Task: estimate the ωB97M-V//PBE0-D3(BJ) result for gaseous PtF6 (remark: spin-orbit coupling is treated only roughly).
Answer: ground-state spin multiplicity (2S+1) 3

Task: estimate the CCSD(T)//ωB97X-D3(BJ) result for dissociative electron attachment to gas-phase MoClI yielding MoI⁻ + Cl (remark: not checked against measurements).
Answer: 0 K thermochemical limit for the reaction 2.34 eV

Q: What does ωB97M-V/SMD//B3LYP-D4 with 12 explicit outer waters give for the aqueous-phase ligand exchange [La(HO2)2(H2O)5]⁺ + HO2⁻ → [La(HO2)3(H2O)3] + 2 H2O (ligand, in any protonation state: peroxide) (remark: this method missed its lab check; the method's mean absolute error on like measurements is 1.8 log units)?
A: The log10 of the complex formation constant at 25 °C is 1.7 and the ΔrG° at 25 °C is -9.4 kJ/mol.

Task: estimate the r²SCAN+rVV10 result for a freestanding Hf0.5Zr0.5O2 membrane with (011) faces and 8 cation layers, derived from the polar oIII polymorph (Pca2_1) (polar axis along c, alternating Hf and Zr planes, 4 H2O adsorbed on each surface and 1 H⁺ transferred from the positive to the negative surface per 37 Å² cell) (remark: not checked against measurements; rough, as the bare film leaves this phase).
Answer: E_ads(H2O) per cell vs. the bare slab (negative = favourable) -9.961 eV

Q: What does ωB97M-V/SMD//B3LYP-D4 give for the aqueous cleavage of the Si-O bond of Si(OSiH3)(OH)2-OSiH3 (a cluster model of SiO2) by water (helped by NH4⁺) (3 further explicit waters, etchant at 1 mol/L, associative path) (remark: this method missed its lab check)?
A: The gas-phase electronic energy term in the Gibbs free energy barrier ΔG‡ at 25 °C is 33.0 kJ/mol, the implicit-solvent correction to the activation free energy at 25 °C is -16.3 kJ/mol, the zero-point energy contribution to the Gibbs free energy of activation at 25 °C is 10.1 kJ/mol, the thermal enthalpy component of the free energy barrier at 25 °C is -8.0 kJ/mol and the ΔG‡ − ΔH‡ at 25 °C (entropic term, −TΔS‡) is 73.9 kJ/mol.

Task: estimate the r²SCAN on r²SCAN+rVV10 geometries result for the reaction Al-O + H2 → Al-H + H-O of one molecule with one Al-O bond in amorphous Al2O3 network (attack at Al 5-fold coordinated by O, leaving O 3-fold coordinated by Al at 118° and 148° to the reacting bond, one 1.83 Å bond chosen for low TS and product energies) (remark: barely checked against measurements; a learned potential made the glass; other bonds change too; probably about 0.2 eV too low, to judge by coupled cluster on molecules; the search is unsure in glasses with a metal; includes a lasting rearrangement of the glass).
Answer: E(TS) − E(free molecule) − E(empty glass) 0.66 eV

Q: What does ωB97M-V/SMD//B3LYP-D4 give for the third transition state for cleavage of the Si–O bond in the SiO2 cluster model Si(OH)2F-OSi(OH)3 by HF2⁻ in aqueous solution (3 further explicit waters, etchant at 1 mol/L, associative path; at this point: Si-O breaks)?
A: The Wiberg bond index of the Si–O bond to the leaving group is 0.21, the IAO atomic charge at the Si centre is 2.01 e and the intrinsic atomic orbital (IAO) charge of the departing oxygen is -0.90 e.

Task: estimate the optB88-vdW//rev-vdW-DF2 result for Rh(C2H4)2Cp adsorbed on Rh(211) precovered with 15.7 H per nm² (simulation cell of 1.78 nm² in the surface plane) (remark: the same calculation in rev-vdW-DF2 missed its lab check on clean surfaces).
Answer: formation energy (against Rh(C2H4)2Cp(g)) -0.94 eV

Q: What does DFT-r2SCAN give for As on Si's site next to Sn on Si's site in α-quartz SiO2 (P3221) (charge +1, atom: As with 4 O at 1.67 to 1.69 Å, part of the defect)?
A: The As Bader charge q (ground state) is 2.81 e.

Q: What does HSE06 on r²SCAN geometries give for an In atom (bonded to 6 O; 3.35 Å from the defect) at an O vacancy (charge +2; the missing O was bonded to 3 In and 1 Ga; nearest metals Ga at 2.1 Å, In at 2.3 Å, In at 2.4 Å, In at 2.5 Å and Zn at 3.1 Å) in amorphous form of InGaZnO4 (remark: such values missed their lab check, which had only other elements; a learned potential made the glass; includes a lasting rearrangement of the glass)?
A: The ¹¹⁵In quadrupole coupling C_Q (eQV_zz/h) is 212 MHz.

Q: What does optB88-vdW//rev-vdW-DF2 give for Mo(cyclo-CCHCHCHCHCH)(CO)3(ads) on Mo(110) (remark: the same calculation in rev-vdW-DF2 missed its lab check)?
A: The formation energy (reference phases: Mo(s), CH4(g), H2O(g), H2(g)) is 7.38 eV.

Q: What does TASK give for a regular Si-Si bond near the SiO2/Si0.75Ge0.25(001) interface with Si0.75Ge0.25 strained to Si (z = 1.6 Å into Si0.75Ge0.25, with z = 0 at interface 1, site surrounded by 1 O and 3 Si nearest neighbours) (remark: one site in one model; shallow levels aren't counted)?
A: The stable charge state q for EF anywhere in the Si0.75Ge0.25 band gap is 0.00 e.

Q: What does LDA on r²SCAN+rVV10 geometries give for a short-circuited LaNiO3(001)/wurtzite AlN(0001)/LaNiO3(001) capacitor with LaO-terminated electrodes (single-domain ferroelectric 8 cation planes thick, misfit taken up by straining cubic perovskite LaNiO3, abrupt interfaces) (remark: the same calculation in r2SCAN+rVV10 missed its lab check; an electrode reconstructed; a band edge is near the Fermi level in r2SCAN+rVV10, so carriers may spill into the film; includes any change in the interface's bonding)?
A: The change in electron barrier height on polarisation reversal (pointing away from the electrode minus towards it) is 4.00 eV.

Task: estimate the ωB97M-V//ωB97X-D3(BJ) result for gaseous GeH2(NMe3) (name: dihydrido(trimethylamine)germanium).
Answer: cation relaxation energy (E_relaxed − E_neutral geometry) -0.63 eV

Q: What does B3LYP-D4/C-PCM give for the first transition state in the aqueous cleavage of the Ti-N bond of Ti(OH)3-NHTi(OH)3 (a cluster model of the oxidised surface of a nitride of Ti) by HBr (3 further explicit waters, etchant at 1 mol/L, its parts already together, a path on which the metal first binds the new group; at this point: Ti-Br forms) (remark: the vibrations don't confirm a saddle)?
A: The internuclear distance of the scissile Ti–N bond to the leaving group is 2.023 Å, the imaginary frequency (absolute value) is 27 1/cm, the Ti···Br distance for the bond being formed is 3.685 Å and the angle between the forming bond and the leaving-group bond is 82 °.

Q: What does scalar-relativistic Hartree-Fock give for an isolated pair of neutral Mg and Mn atoms (lowest electronic state found, spin-unrestricted) (remark: unlike r2SCAN's)?
A: The net unpaired electron count at an internuclear distance of 2.2 Å is 7 and the net unpaired electron count at an internuclear distance of 2.4 Å is 7.

Task: estimate the HSE06 on r²SCAN geometries result for an H atom (neighbours Zn at 2.05 Å (which has 3 O); nearest O at 2.64 and 2.89 Å; H at 0.764 Å) at an O vacancy holding two H (charge +1; as H2; the missing O was bonded to 2 Ga and 2 Zn; nearest metals Ga at 1.9 Å, Zn at 2.4 Å, Zn at 3.0 Å, Zn at 3.0 Å and Ga at 3.1 Å) in Ga-Zn-O in the amorphous phase (Ga:Zn at. ratio 1:1) (remark: not checked against measurements; a learned potential made the glass; this form is never the stable one in HSE06).
Answer: ¹H Fermi contact hyperfine coupling -11.9 MHz, ¹H hyperfine coupling tensor principal component (smallest in magnitude) 2.8 MHz, intermediate-magnitude principal value of the ¹H hyperfine tensor -18.9 MHz and ¹H A-tensor principal value (largest by absolute value) -19.5 MHz

Q: What does r²SCAN+rVV10 give for Hf0.5Zr0.5O2 in the monoclinic P21/c structure, Ge content 6.25% of cation sites, uncompensated oxygen-vacancy content 1.56% of oxygen sites (fully relaxed Hf15Zr15Ge2O63 supercell, one special quasi-random structure)?
A: The monoclinic angle is 98.9 ° and the unit-cell volume per cation site is 34.60 Å³.

Task: estimate the RPBE//r²SCAN+rVV10 result for the reaction Al* + 3 F* + 2 H(Me2amd)(g) → Al vacancy + AlF(Me2amd)2(g) + 2 HF(g) (Me2amd = N,N'-dimethylacetamidinate) at a top Al atom (originally bonded to 5 F) on α-AlF3(01-12) at its fivefold site (1.92 nm² cell) (remark: r2SCAN+rVV10 missed its lab check on which materials etch).
Answer: energy of the overall reaction per atom removed 3.77 eV

Task: estimate the r²SCAN-D4/SMD//B3LYP-D4 with no outer waters and a literature proton hydration energy result for the aqueous acid–base equilibrium [TiF2(OH)2(H2O)2] ⇌ H⁺ + [TiF2(OH)3(H2O)]⁻ (remark: the same calculation in ωB97M-V/SMD missed its lab check; the method's mean absolute error on like measurements is 4.0 log units).
Answer: −log₁₀ Ka (T = 25 °C) 7.8

Task: estimate the scalar-relativistic MP2 result for the Ne–Cl pair (neutral atoms, isolated) (lowest state identified, spin-unrestricted SCF) (remark: unlike r2SCAN's).
Answer: net unpaired electron count at an internuclear distance of 0.2 Å 1 and net unpaired electron count at an internuclear distance of 0.4 Å 3

Task: estimate the r²SCAN+rVV10 result for the reaction Ru(CO)3(tmm·H)* + H2 → Ru(CO)2(tmm·H)(H2)* + CO on hydroxylated monoclinic ZrO2(-111), with 4.5 bridging OH per nm², carrying the product of O-H* + Ru(tmm)(CO)3 → O-Ru(CO)3(tmm·H)* (lateral cell area: 1.33 nm²) (remark: not checked against measurements).
Answer: ΔE, separated reactants → adsorbed products 0.62 eV, energy of the separated products relative to the separated reactants 1.10 eV and energy required to desorb the gaseous product 0.48 eV

Task: estimate the HSE06 on r²SCAN+rVV10 geometries result for antipolar orthorhombic (Pbca) ZrO2 with Sr on 3.12% of the cation sites and compensating vacancies on 1.56% of the O sites (clamped to the polar phase's (001) plane at +2% biaxial strain, in its own lowest orientation, one quasi-random Zr31SrO63 cell) (remark: not checked against measurements).
Answer: calculated energy gap (counting any defect levels) 5.31 eV

Task: estimate the PBE0-D3(BJ)//ωB97X-D3(BJ) result for gas-phase MoO2ClI fragmenting into MoO2I and atomic chlorine (remark: not checked against measurements).
Answer: BDE(0 K) 4.22 eV